Na2ThP2 in P-3m1 by DD-r²SCANH => calculated band gap 2.31 eV
Au-Al compound Au5Al in P4/mmm by PET-OMAD-S (machine-learned potential) => formation energy -0.16 eV/atom
SnSi7 (tin silicide) in Cm by B3PW91 => calculated band gap 1.30 eV
Sr2BiNbO6 in R-3 by GGA-PBEsol => elastic Debye temperature 328.1 K
Pt3ZrS5Te3 in P3m1 by r²SCAN => density of states within about 0.4 eV of the Fermi level 0.244 states/eV per atom
CsRbCaH4 (cesium rubidium calcium hydride) in I4mm, +4.5% shear strain between [100] and [001] by r²SCAN => energy relative to the unstrained cell 1.114 meV/atom, shear stress 0.355 GPa
Pd3PtAg4 in C222 by GGA-PBEsol => density of states within about 0.4 eV of the Fermi level 0.704 states/eV per atom, shear modulus (Hill average) 54.03 GPa, Young's modulus (Hill average) 146.2 GPa, highest zone-centre vibration of the computed cell 208.7 cm⁻¹, energy of mixing from PdAg and PtAg in the I41/amd structure -3.877 meV/atom, Poisson's ratio (Hill average) 0.353
Li2LaYTe4 (lithium lanthanum yttrium telluride) in P2/m by r²SCAN+D3(BJ) => mean electronic relative permittivity 7.250, long-wavelength refractive index (mean over directions) 2.693